Calculated properties

With DFT-r2SCAN, we obtain for a Ga atom (bonded to 4 O; 3.83 Å from the defect) at interstitial H (charge -1; as a hydroxyl; nearest metals Ga at 2.3 Å, Ga at 2.5 Å, Ga at 2.5 Å, Ga at 2.9 Å and In at 3.3 Å) in amorphous phase of In-Ga-Zn-O with 1:4:1 cation stoichiometry (remark: not checked against measurements; a learned potential made the glass; metals trap two of the electrons, and in HSE06 such forms are almost never as stable as charge +1; includes a lasting rearrangement of the glass; without the cell's charged background, about 0.2 eV higher per unit of positive charge; with the core hole its sign may differ) an initial-state Ga 1s core-level binding energy shift relative to the Ga average in the defect-free film of -0.40 eV and an initial-state Ga 1s core-level binding energy shift relative to the same atom in the defect-free structure of 0.05 eV. With DFT-r2SCAN, we obtain for a Ga atom (bonded to 5 O; 3.76 Å from the defect) at an O vacancy holding one H (charge -1; as H on metal; the missing O was bonded to 1 In, 2 Ga and 1 Zn; nearest metals Zn at 1.6 Å, Ga at 2.0 Å, Ga at 2.1 Å, In at 2.5 Å and Ga at 2.9 Å) in amorphous In-Ga-Zn oxide (In:Ga:Zn = 2:3:1) (remark: not checked against measurements; a learned potential made the glass; it may ionize in a larger cell; metals trap two of the electrons, and in HSE06 such forms are almost never as stable as charge +1; without the cell's charged background, about 0.2 eV higher per unit of positive charge; with the core hole its sign may differ) an initial-state Ga 1s core-level binding energy shift relative to the Ga average in the defect-free film of -0.06 eV and an initial-state Ga 1s core-level binding energy shift relative to the same atom in the defect-free structure of 0.02 eV. With DFT-r2SCAN, we obtain for a Ga atom (bonded to 4 O; 2.45 Å from the defect) at interstitial H (charge -1; as a hydroxyl; nearest metals Ga at 2.4 Å, Zn at 2.6 Å, Zn at 2.7 Å, Zn at 3.1 Å and Ga at 3.2 Å) in a-GaZnO (Ga:Zn = 2:1) (remark: not checked against measurements; a learned potential made the glass; metals trap two of the electrons; without the cell's charged background, about 0.2 eV higher per unit of positive charge; with the core hole its sign may differ) an initial-state Ga 1s core-level binding energy shift relative to the Ga average in the defect-free film of 0.17 eV and an initial-state Ga 1s core-level binding energy shift relative to the same atom in the defect-free structure of 0.33 eV. With DFT-r2SCAN, we obtain for a Ga atom (bonded to 4 O; to 5 O without the defect; 1.95 Å from the defect) at an O vacancy (charge +2; the missing O was bonded to 1 In and 2 Ga; nearest metals Ga at 2.0 Å, In at 2.6 Å, Zn at 2.8 Å, Ga at 2.8 Å and Ga at 3.2 Å) in amorphous InGaZnO4 of low density (5.24 g/cm³) (remark: not checked against measurements; a learned potential made the glass; includes a lasting rearrangement of the glass; without the cell's charged background, about 0.2 eV higher per unit of positive charge; with the core hole its sign may differ) an initial-state Ga 1s core-level binding energy shift relative to the Ga average in the defect-free film of -0.15 eV and an initial-state Ga 1s core-level binding energy shift relative to the same atom in the defect-free structure of 0.11 eV. With DFT-r2SCAN, we obtain for a Ga atom (neighbours O at 1.80, 1.92 and 1.93 Å; H at 1.53 Å; nearest metal Ga at 2.89 Å; 1.53 Å from the defect) at an O vacancy holding two H (charge +2; as one H on metal and a hydroxyl; the missing O was bonded to 2 In and 1 Ga; nearest metals Ga at 1.9 Å, In at 2.3 Å, In at 2.4 Å, In at 3.4 Å and Ga at 3.5 Å) in a-InGaO (In:Ga = 1:2) (remark: not checked against measurements; a learned potential made the glass; includes a lasting rearrangement of the glass; without the cell's charged background, about 0.2 eV higher per unit of positive charge; with the core hole its sign may differ) an initial-state Ga 1s core-level binding energy shift relative to the Ga average in the defect-free film of 0.12 eV and an initial-state Ga 1s core-level binding energy shift relative to the same atom in the defect-free structure of -0.08 eV. With DFT-r2SCAN, we obtain for a Ga atom (bonded to 4 O; 3.64 Å from the defect) at an O vacancy holding one H (charge -1; as H on metal; the missing O was bonded to 1 In and 2 Ga; nearest metals Ga at 1.3 Å, Ga at 2.0 Å, In at 2.2 Å, Ga at 3.5 Å and Ga at 3.6 Å) in a-InGaO (In:Ga = 1:5) (remark: not checked against measurements; a learned potential made the glass; metals trap two of the electrons, and in HSE06 such forms are almost never as stable as charge +1; without the cell's charged background, about 0.2 eV higher per unit of positive charge; with the core hole its sign may differ) an initial-state Ga 1s core-level binding energy shift relative to the Ga average in the defect-free film of -0.05 eV and an initial-state Ga 1s core-level binding energy shift relative to the same atom in the defect-free structure of -0.07 eV. With DFT-r2SCAN, we obtain for a Ga atom (bonded to 5 O; 3.66 Å from the defect) at an O vacancy (charge +2; the missing O was bonded to 3 Ga; nearest metals Ga at 1.6 Å, Ga at 2.1 Å, Ga at 2.2 Å, Ga at 3.1 Å and Ga at 3.3 Å) in amorphous form of Ga₂O₃ (remark: not checked against measurements; a learned potential made the glass; includes a lasting rearrangement of the glass; without the cell's charged background, about 0.2 eV higher per unit of positive charge; with the core hole its sign may differ) an initial-state Ga 1s core-level binding energy shift relative to the Ga average in the defect-free film of 0.25 eV and an initial-state Ga 1s core-level binding energy shift relative to the same atom in the defect-free structure of -0.23 eV. With DFT-r2SCAN, we obtain for a Ga atom (with a share of the trapped electrons; neighbours O at 1.81, 1.98 and 2.02 Å; nearest metal Ga at 2.32 Å; 2.51 Å from the defect) at an O vacancy holding one H (charge -1; as H on metal; the missing O was bonded to 3 Ga; nearest metals Ga at 1.8 Å, Ga at 1.8 Å, Ga at 2.5 Å, Ga at 3.4 Å and Ga at 3.7 Å) in a-GaZnO (Ga:Zn = 5:1) (remark: not checked against measurements; a learned potential made the glass; metals trap two of the electrons; without the cell's charged background, about 0.2 eV higher per unit of positive charge; with the core hole its sign may differ) an initial-state Ga 1s core-level binding energy shift relative to the Ga average in the defect-free film of -0.25 eV and an initial-state Ga 1s core-level binding energy shift relative to the same atom in the defect-free structure of -0.37 eV. Calculations on a Ga atom (bonded to 4 O; 3.05 Å from the defect) at an O vacancy holding two H (charge +2; as one H on metal and a hydroxyl; the missing O was bonded to 3 Ga; nearest metals Ga at 1.9 Å, Ga at 2.0 Å, Ga at 2.4 Å, In at 3.3 Å and Ga at 3.3 Å) in amorphous In-Ga oxide (In:Ga = 1:1) with DFT-r2SCAN (remark: not checked against measurements; a learned potential made the glass; without the cell's charged background, about 0.2 eV higher per unit of positive charge; with the core hole its sign may differ) yield an initial-state Ga 1s core-level binding energy shift relative to the Ga average in the defect-free film of 0.52 eV and an initial-state Ga 1s core-level binding energy shift relative to the same atom in the defect-free structure of 0.05 eV. Calculations on a Ga atom (bonded to 4 O; 2.53 Å from the defect) at an O vacancy holding two H (charge +2; as one H on metal and a hydroxyl; the missing O was bonded to 1 Ga and 3 Zn; nearest metals Zn at 1.7 Å, Zn at 2.0 Å, Zn at 2.9 Å, Ga at 3.0 Å and Zn at 3.1 Å) in a-GaZnO (Ga:Zn = 1:2) with DFT-r2SCAN (remark: not checked against measurements; a learned potential made the glass; includes a lasting rearrangement of the glass; without the cell's charged background, about 0.2 eV higher per unit of positive charge; with the core hole its sign may differ) yield an initial-state Ga 1s core-level binding energy shift relative to the Ga average in the defect-free film of -0.21 eV and an initial-state Ga 1s core-level binding energy shift relative to the same atom in the defect-free structure of 0.39 eV. Calculations on a Ga atom (bonded to 5 O; 3.11 Å from the defect) at interstitial H (charge -1; as H on metal; nearest metals In at 1.8 Å, In at 1.8 Å, Ga at 3.0 Å, Ga at 3.1 Å and In at 3.3 Å) in amorphous In-Ga oxide (In:Ga = 2:1) with DFT-r2SCAN (remark: not checked against measurements; a learned potential made the glass; usually not the lowest form at this charge; without the cell's charged background, about 0.2 eV higher per unit of positive charge; with the core hole its sign may differ) yield an initial-state Ga 1s core-level binding energy shift relative to the Ga average in the defect-free film of 0.50 eV and an initial-state Ga 1s core-level binding energy shift relative to the same atom in the defect-free structure of 0.03 eV. With DFT-r2SCAN, we obtain for a Ga atom (bonded to 4 O; 2.85 Å from the defect) at an O vacancy holding one H (charge +1; as H on metal; the missing O was bonded to 2 Ga and 1 Zn; nearest metals Ga at 1.8 Å, Zn at 2.1 Å, Ga at 2.8 Å, Zn at 2.9 Å and Ga at 3.2 Å) in amorphous Ga-Zn oxide (Ga:Zn = 1:1) (remark: not checked against measurements; a learned potential made the glass; without the cell's charged background, about 0.2 eV higher per unit of positive charge; with the core hole its sign may differ) an initial-state Ga 1s core-level binding energy shift relative to the Ga average in the defect-free film of 0.33 eV and an initial-state Ga 1s core-level binding energy shift relative to the same atom in the defect-free structure of 0.18 eV.